NiTa2O6 in P42/mnm | PBEsol | lattice parameter along the a axis: 4.726 angstrom | cell parameter along the c axis: 9.006 angstrom; vs measured: a = 4.71, c = 9.12 Å (tetragonal, FeTa2O6 type)